Computed values

Calculations on an O vacancy with 2 neighbouring Y substituted for 2 Hf, in the near-interface region of the monoclinic HfO2(001)/amorphous SiO2 stack (at a depth of 0.2 Å in monoclinic HfO2 from interface 1) with HSE06 (remark: one site in one model; the defect moves or rebonds away from this site; involves a charge at which the stack's own anions bond to each other; this method missed its lab check) yield a (+2/0) charge transition level above the VBM of monoclinic HfO2 of 0.66 eV.